HSE06 hybrid DFT predicts that Sb2TeS2 (R3m) has a theoretical least direct gap of 0.90 eV.
HSE06+D3 predicts that HgZnTeSe (R3m) has a theoretical least direct gap of 0.67 eV, a theoretical band gap with spin-orbit coupling of 0.44 eV, a density of 7.08 g/cm³ and an energy above competing phases of 80 meV/atom.
HSE06 hybrid DFT gives Ca2HgZnSe4 (I-42m, #121) a theoretical least direct gap of 2.16 eV and a theoretical band gap with spin-orbit coupling of 1.92 eV.
HSE06 hybrid DFT predicts that K2BaSnTe4 (I-42m, #121) has a theoretical least direct gap of 1.64 eV.